Q: What does PBE0-D3(BJ)//ωB97X-D3(BJ) give for gas-phase silyl group transfer between Pt(CH₂CHCH₂)₂ and Si₂H₆ producing Pt(CH₂CHCH₂)(SiH₃) and SiH₃CH₂CHCH₂ (remark: not checked against measurements)?
A: The singlet TS enthalpy at 298 K with respect to the isolated reactants (step 1 of 2) is 34.4 kJ mol⁻¹.

Q: What does ωB97M-V//ωB97X-D3(BJ) give for the gas-phase reaction HN(CH3)2 + Si(OH)3(Si(OH)3) → SiH(OH)3 + Si(OH)3(N(CH3)2) (second reactant: a molecular model of an oxygen vacancy, which is an Si-Si bond; surface modeled: silica) (remark: not checked against measurements)?
A: The singlet TS enthalpy at 298 K with respect to the isolated reactants (step 1 of 2) is 45.9 kJ mol⁻¹.

Q: What does r2SCAN-D4//ωB97X-D3(BJ) (ωB97X-V for some structures) give for the gas-phase reaction RuO4 + Si(NH2)(OSiH3)3 → RuO3(OSi(OSiH3)3)(NH2) (second reactant: a molecular model of an amino group on oxide; surface modeled: silicon oxynitride) (remark: not checked against measurements; one step's saddle wasn't found in DFT)?
A: The singlet TS enthalpy at 298 K with respect to the isolated reactants (step 2 of 2) is 65.3 kJ mol⁻¹.

Q: What does PBE0-D3(BJ)//ωB97X-D3(BJ) give for the gas-phase protolysis MoO2Br2 + N2H4 → MoO2(NH2NH)Br + HBr (remark: the same calculation in ωB97M-V missed its lab check on activation energies)?
A: The singlet TS enthalpy at 298 K with respect to the isolated reactants (step 2 of 2) is -11.8 kJ mol⁻¹.

Q: What does ωB97M-V//ωB97X-D3(BJ) give for the gas-phase ligand exchange Ti(CH3)Cl3 + AlH3 → TiHCl3 + AlH2(CH3) (remark: not checked against measurements; a lower saddle may exist)?
A: The singlet TS enthalpy at 298 K with respect to the isolated reactants (step 1 of 2) is 0.6 kJ mol⁻¹.

Q: What does PW6B95-D3(BJ)//ωB97X-D3(BJ) give for Rh(CH₂CHCH₂)₃ + AlI₃ → Rh(CH₂CHCH₂)₂I + Al(CH₂CHCH₂)I₂ (gas-phase ligand exchange) (remark: not checked against measurements)?
A: The singlet TS enthalpy at 298 K with respect to the isolated reactants (step 1 of 2) is -52.3 kJ mol⁻¹.

Q: What does PBE0-D3(BJ)//ωB97X-D3(BJ) give for the gas-phase abstraction reaction of CoCl₂ with SiH₃ to give CoCl and SiH₃Cl (remark: the same calculation in ωB97M-V missed its lab check on activation energies; the saddle lies below the separated products; part of the path wasn't followed, so the barrier may be higher)?
A: The transition-state enthalpy at 298 K (relative to the separated reactants, triplet path) is -130.3 kJ/mol.

Q: What does PBE0-D3(BJ)//ωB97X-D3(BJ) give for the gas-phase ligand exchange Rh(C2H4)2Cp + AlCl3 → Rh(C2H4)2Cl + AlCpCl2 (remark: not checked against measurements; a lower saddle may exist)?
A: The singlet TS enthalpy at 298 K with respect to the isolated reactants (step 1 of 2) is -5.0 kJ mol⁻¹.

Q: What does CCSD(T)//ωB97X-D3(BJ) give for WOCl₄ + AlH(CH₃)₂ → WH(O)Cl₃ + Al(CH₃)₂Cl (gas-phase ligand exchange) (remark: not checked against measurements; one step's saddle wasn't found in DFT; its basis overbinds saddles with such heavy atoms, so the barrier is probably too low)?
A: The singlet TS enthalpy at 298 K with respect to the isolated reactants (step 2 of 2) is -96.0 kJ mol⁻¹.

Q: What does PW6B95-D3(BJ)//ωB97X-D3(BJ) (ωB97X-V for some structures) give for WF₆ + AlI₃ → WF₅I + AlFI₂ (gas-phase ligand exchange) (remark: not checked against measurements; the saddle lies below the separated products; part of the path wasn't followed, so the barrier may be higher)?
A: The H(TS) − ΣH(isolated reactants) at 298 K for the singlet path is 18.9 kJ mol⁻¹.

Q: What does ωB97M-V//ωB97X-D3(BJ) give for the gas-phase ligand exchange Ir(acac)(cod) + BH3 → IrH(cod) + BH2OC(CH3)(CHC(CH3)(O)) (acac: acetylacetonate, cod: 1,5-cyclooctadiene) (remark: not checked against measurements)?
A: The singlet TS enthalpy at 298 K with respect to the isolated reactants (step 2 of 2) is -43.5 kJ mol⁻¹.

Q: What does ωB97M-V//ωB97X-D3(BJ) give for the gas-phase reaction Ru(C2H5)Cp(CO)2 + SiCl(OSiH3)3 → RuCpCl(CO)2 + Si(OSiH3)3(CH2CH3) (second reactant: a molecular model of a chloride; surface modeled: silica) (remark: not checked against measurements)?
A: The singlet TS enthalpy at 298 K with respect to the isolated reactants (step 2 of 2) is 113.8 kJ mol⁻¹.

Q: What does PBE0-D3(BJ)//ωB97X-D3(BJ) give for SiF₄ + Al(CH₃)₂Cl → SiClF₃ + Al(CH₃)₂F (gas-phase ligand exchange) (remark: not checked against measurements)?
A: The singlet TS enthalpy at 298 K with respect to the isolated reactants (step 1 of 2) is 17.5 kJ mol⁻¹.

Task: estimate the ωB97M-V//ωB97X-D3(BJ) result for gas-phase H₂ activation by RhCl(PF₃)₂ through oxidative addition to yield RhH₂Cl(PF₃)₂ (remark: this method missed its lab check on activation energies).
Answer: singlet TS enthalpy at 298 K with respect to the isolated reactants (step 2 of 2) -43.2 kJ mol⁻¹

Q: What does r2SCAN-D4//ωB97X-D3(BJ) give for IrF₆ + SiCl₄ → IrClF₅ + SiCl₃F (gas-phase ligand exchange) (remark: not checked against measurements; strong spin-orbit coupling is left out)?
A: The transition-state enthalpy at 298 K (relative to the separated reactants, quartet path, step 1 of 2) is 91.9 kJ/mol.

Q: What does r2SCAN-D4//ωB97X-D3(BJ) give for the gas-phase reaction HCl + Si(NH2)4 → NH3 + SiCl(NH2)3 (second reactant: a molecular model of an amino group; surface modeled: silicon nitride) (remark: not checked against measurements)?
A: The singlet TS enthalpy at 298 K with respect to the isolated reactants (step 1 of 2) is -56.0 kJ mol⁻¹.

Q: What does ωB97M-V//ωB97X-D3(BJ) give for the gas-phase silylation Rh(C2H4)2(acac) + Si2H6 → Rh(C2H4)2(SiH3) + SiH3OC(CH3)(CHC(CH3)(O)) (acac: acetylacetonate) (remark: not checked against measurements; a far lower saddle may exist)?
A: The singlet TS enthalpy at 298 K with respect to the isolated reactants (step 1 of 2) is 50.0 kJ mol⁻¹.

Task: estimate the ωB97M-V//ωB97X-D3(BJ) result for the gas-phase oxidative addition Ir(EtCp) + CH4 → IrH(EtCp)(CH3) (remark: this method missed its lab check on activation energies; DFT didn't confirm the whole path; strong spin-orbit coupling is left out).
Answer: enthalpy of the transition state at 298 K relative to the separated reactants for step 2 of 2 on the triplet pathway -63.4 kJ mol⁻¹

Q: What does r2SCAN-D4//ωB97X-D3(BJ) give for the gas-phase ligand exchange Ir(acac)(CO)2 + SiH(CH3)3 → IrH(CO)2 + Si(CH3)3(OC(CH3)(CHC(CH3)(O))) (acac: acetylacetonate) (remark: not checked against measurements)?
A: The singlet TS enthalpy at 298 K with respect to the isolated reactants (step 1 of 2) is 65.5 kJ mol⁻¹.

Q: What does r2SCAN-D4//ωB97X-D3(BJ) give for the gas-phase reaction Hf(CH3O)(MeCp)2(CH3) + cyclo[OSiH2OSiH2] → Hf(OSiH2OSiH2OCH3)(MeCp)2(CH3) (second reactant: a molecular model of a siloxane ring of two Si; surface modeled: silica) (remark: not checked against measurements)?
A: The singlet TS enthalpy at 298 K with respect to the isolated reactants (step 2 of 2) is -89.9 kJ mol⁻¹.

Q: What does PBE0-D3(BJ)//ωB97X-D3(BJ) (ωB97X-V for some structures) give for the gas-phase oxygen transfer Ru(PhEt) + N2O → RuO(PhEt) + N2 (PhEt: ethylbenzene) (remark: the same calculation in ωB97M-V missed its lab check on activation energies; a lower saddle may exist)?
A: The enthalpy of the transition state at 298 K relative to the separated reactants for step 1 of 2 on the triplet pathway is -25.1 kJ mol⁻¹.

Task: estimate the ωB97M-V//ωB97X-D3(BJ) result for the gas-phase ligand exchange RuCp2 + AlCl3 → RuCpCl + AlCpCl2 (remark: not checked against measurements).
Answer: singlet TS enthalpy at 298 K with respect to the isolated reactants (step 1 of 2) 65.4 kJ mol⁻¹

Task: estimate the ωB97M-V//ωB97X-D3(BJ) result for the gas-phase ligand exchange Ir(acac)(CO)2 + Al(CH3)2Cl → IrCl(CO)2 + Al(acac)(CH3)2 (acac: acetylacetonate) (remark: not checked against measurements).
Answer: singlet TS enthalpy at 298 K with respect to the isolated reactants (step 1 of 2) -52.6 kJ mol⁻¹

Task: estimate the ωB97M-V//ωB97X-D3(BJ) result for the gas-phase reaction Al(CH3CH(CH3)O)(CH3)2 + HOSiH2OSiH2OH → Al(OSiH2OSiH2OH)(CH3CH(CH3)O)(CH3) + CH4 (path: direct proton transfer from the second OH; second reactant: a molecular model of a pair of neighbouring silanols; surface modeled: silica) (remark: not checked against measurements).
Answer: singlet TS enthalpy at 298 K with respect to the isolated reactants (step 1 of 2) -49.7 kJ mol⁻¹

Task: estimate the PBE0-D3(BJ)//ωB97X-D3(BJ) (ωB97X-V for some structures) result for Co(CH₂CHCH₂)(CO)₃ + AlCl₃ → CoCl(CO)₃ + Al(CH₂CHCH₂)Cl₂ (gas-phase ligand exchange) (remark: not checked against measurements).
Answer: singlet TS enthalpy at 298 K with respect to the isolated reactants (step 1 of 2) -7.7 kJ mol⁻¹

Q: What does ωB97M-V//ωB97X-D3(BJ) give for the gas-phase silylation Ir(EtCp)(cod) + SiH4 → Ir(SiH3)(cod) + EtCpH (EtCpH: 1-ethylcyclopentadiene, cod: 1,5-cyclooctadiene) (remark: not checked against measurements)?
A: The singlet TS enthalpy at 298 K with respect to the isolated reactants (step 2 of 2) is 121.1 kJ mol⁻¹.

Q: What does PBE0-D3(BJ)//ωB97X-D3(BJ) give for the gas-phase ligand exchange Rh(CH2CHCH2)(CO)2 + Al(CH3)3 → Rh(CH3)(CO)2 + Al(CH2CHCH2)(CH3)2 (remark: not checked against measurements)?
A: The singlet TS enthalpy at 298 K with respect to the isolated reactants (step 1 of 2) is 20.4 kJ mol⁻¹.

Q: What does PBE0-D3(BJ)//ωB97X-D3(BJ) give for the gas-phase ligand exchange Pt(CH3)3Cp + AlH3 → PtH(CH3)3 + AlH2Cp (remark: not checked against measurements; one step's saddle wasn't found in DFT)?
A: The singlet TS enthalpy at 298 K with respect to the isolated reactants (step 1 of 2) is -2.1 kJ mol⁻¹.

Task: estimate the PW6B95-D3(BJ)//ωB97X-D3(BJ) result for the gas-phase ligand exchange Pt(MeCp)(CH3)3 + Al(CH3)2Cl → Pt(MeCp)(CH3)2Cl + Al(CH3)3 (remark: not checked against measurements).
Answer: singlet TS enthalpy at 298 K with respect to the isolated reactants (step 2 of 2) 69.7 kJ mol⁻¹

Task: estimate the ωB97M-V//ωB97X-D3(BJ) result for WF₆ + TiCl₄ → WClF₅ + TiCl₃F (gas-phase ligand exchange) (remark: not checked against measurements).
Answer: singlet TS enthalpy at 298 K with respect to the isolated reactants (step 2 of 2) 58.1 kJ mol⁻¹

Task: estimate the ωB97M-V//ωB97X-D3(BJ) result for the oxygen-transfer redox reaction Co(CO)₂(NO)(g) + N₂O(g) → CoO(CO)₂(NO)(g) + N₂(g) (remark: this method missed its lab check on activation energies; spin-contaminated; a lower saddle may exist; one step's saddle wasn't found in DFT).
Answer: enthalpy of the transition state at 298 K relative to the separated reactants for step 1 of 2 on the triplet pathway 102.8 kJ mol⁻¹

Task: estimate the PBE0-D3(BJ)//ωB97X-D3(BJ) result for TaF₅ + BCl₃ → TaClF₄ + BCl₂F (gas-phase ligand exchange) (remark: not checked against measurements).
Answer: singlet TS enthalpy at 298 K with respect to the isolated reactants (step 2 of 2) -24.8 kJ mol⁻¹